At the hybrid DFT (HSE06) level, CdHgSe₂ (P4/mmm) shows a computed E_gap of 0.00 eV.